r2SCAN+rVV10 predicts that the (111) surface of antiperovskite Ni3InN (no spin) has a surface energy of 1.84 J/m2.
DFT (PBE) gives the (210) surface of rutile-type ruthenium dioxide a surface energy of 1.32 J/m2.
DFT (r2SCAN) predicts that the (0001) surface of V6Au2Al2C3 (P-3m1, No. 164) has a surface energy of 1.02 J/m2.
r2SCAN+rVV10 gives the (11-20) surface of PbTi2SnO6 (R-3) a surface energy of 0.75 J/m2.
r2SCAN+rVV10 gives the (110) surface of LiCd2InTe4 (I-42m, No. 121) a surface energy of 0.40 J/m2.
DFT (r2SCAN) gives the (11-21) surface of ScRh3B2 (P6/mmm, No. 191) a surface energy of 1.93 J/m2.
r2SCAN+rVV10 gives the (0001) surface of AuSn2 (P63mc, No. 186) a surface energy of 0.47 J/m2.
DFT (r2SCAN) gives the (100) surface of Tl2SnO3 (Cmcm) a surface energy of 0.07 J/m2.
DFT (r2SCAN) gives the (10-13) surface of SrCuSb (P63/mmc, No. 194) a surface energy of 0.83 J/m2.
DFT (r2SCAN) predicts that the (103) surface of LaNi2B2 (I4/mmm, No. 139) (no spin) has a surface energy of 1.50 J/m2.
DFT (PBE) gives the (013) surface of NbPt2 (Immm, No. 71) a surface energy of 2.10 J/m2.
r2SCAN+rVV10 predicts that the (10-13) surface of ThAuGe (P63/mmc) has a surface energy of 1.53 J/m2.
rev-vdW-DF2 predicts that the (0001) surface of alpha-PtO2 (P-3m1) has a surface energy of 0.19 J/m2.
DFT (r2SCAN) gives the (331) surface of C15 NaPt2 (Fd-3m) a surface energy of 1.44 J/m2.
DFT (r2SCAN) gives the (105) surface of Zr2Ni (I4/mmm, No. 139) (no spin) (remark: perhaps lowered by a distortion) a surface energy of 1.82 J/m2.
r2SCAN+rVV10 gives the (331) surface of AcInTe2 (Fm-3m) (remark: perhaps lowered by a distortion) a surface energy of 0.49 J/m2.
DFT (r2SCAN) gives the (101) surface of CaBe2Ge2-type BaPt2As2 a surface energy of 0.60 J/m2.
DFT (r2SCAN) gives the (101) surface of DyCoSi3 (I4mm, No. 107) (no spin) a surface energy of 1.54 J/m2.
DFT (r2SCAN) predicts that the (331) surface of Pt2BeAl (Fm-3m, No. 225) has a surface energy of 1.31 J/m2.
DFT (r2SCAN) gives the (331) surface of Ir2BeAl (Fm-3m, No. 225) a surface energy of 2.93 J/m2.
DFT (PBE) predicts that the (110) surface of Li4La3Ge4 (Immm) (another cut) has a surface energy of 0.98 J/m2.
DFT (r2SCAN) gives the (0001) surface of HgTiTe2 (P63/mmc, No. 194) a surface energy of 0.08 J/m2.
DFT (r2SCAN) gives the (111) surface of FeSi-type osmium monosilicide (P213, No. 198) (remark: may be polar) a surface energy of 2.54 J/m2.
DFT (r2SCAN) gives the (001) surface of Sr2Pd6Tl (C2/m) (another cut) a surface energy of 0.91 J/m2.